First-principles data

a-Al2O3 slab with 7.2 surface OH per nm², MoOCl4 adsorbed on a full inhibitor layer of ethanol (bound by EtOH + OH* → C2H5O* + H2O; 5.4 per nm²), 1.11 nm² cell by transition-state theory on optB88-vdW//r2SCAN+rVV10 (remark: not checked against measurements; one patch of a glass that a learned potential made; the slab has a lower form; with estimated vibrations) -> log10 of the rate coefficient for molecular desorption in s⁻¹ at 250 °C 11.0, log10 of the rate coefficient for molecular desorption in s⁻¹ at 400 °C 12.2, log10 of the rate coefficient for molecular desorption in s⁻¹ at 550 °C 13.0
the reaction Ti(N(CH3)2)(NH3)* → Ti(N(CH3)2)(NH2)* + H* on N/Ti-terminated TiN(100) by optB88-vdW//rev-vdW-DF2 (remark: this method puts whole depositions too far uphill) -> reaction energy E_rxn, non-interacting separate adsorbates -0.90 eV
diffusion of the interstitial N in bulk CsCl-type NiAl by RPBE (remark: not checked against measurements) -> activation energy for migration 0.41 eV
•N≡Ga3 center near the interface of Al2O3 on GaN(0001), 1.1 Å into the GaN from interface 2, the N face, (000-1), of GaN against Al2O3, total charge 0, reaction: N• + H2 → N-H + H by RPBE (remark: one path at one site in one model; the start was held apart, and is no minimum; the released atom ends up bonded, not free; not checked against measurements) -> initial-state energy relative to the isolated neutral dangling bond and gas-phase H2 1.05 eV
a-Ga-Zn-O (cation ratio Ga:Zn = 5:1), Zn atom (neighbours O at 1.94, 1.94, 2.07 and 2.20 Å; nearest metal Ga at 3.12 Å; 2.19 Å from the defect) at an O vacancy (charge +1; the missing O was bonded to 3 Ga and 1 Zn; nearest metals Ga at 1.6 Å, Zn at 2.2 Å, Ga at 2.5 Å, Ga at 2.5 Å and Ga at 3.2 Å) by r2SCAN meta-GGA (remark: a learned potential made the glass; this form is never the stable one in HSE06) -> s contribution to the local spin moment in the PAW sphere 0.002 electrons, np↑ − np↓ within the atomic PAW sphere 0.002 electrons, d-orbital spin population in the atom's PAW sphere 0.006 electrons
single gas-phase pair of neutral N and Pd atoms, lowest electronic state found, positive if the Pd end is positive by scalar-relativistic r2SCAN -> dipole moment function μ(R) at R = 0.45 Å -0.92 D, dipole moment function μ(R) at R = 0.5 Å -1.52 D, dipole moment function μ(R) at R = 0.6 Å -3.76 D, dipole moment function μ(R) at R = 0.7 Å -3.57 D, dipole moment function μ(R) at R = 0.8 Å -3.45 D, dipole moment function μ(R) at R = 0.9 Å -3.15 D
gaseous HfF3(SMe2), name: (dimethyl sulfide)trifluorohafnium by ωB97M-V//ωB97X-D3(BJ) (remark: not checked against measurements) -> AEA (anion consists of loosely bound fragments) 0.83 eV
single gas-phase pair of neutral Cl and Os atoms, lowest electronic state found, classical scattering by the repulsive part of the potential, by centre-of-mass energy by scalar-relativistic PBE0 (remark: not checked against measurements) -> diffusion cross section at 100 eV 4.04 Å², diffusion cross section at 300 eV 2.57 Å², diffusion cross section at 1000 eV 1.40 Å², diffusion cross section at 3000 eV 0.719 Å²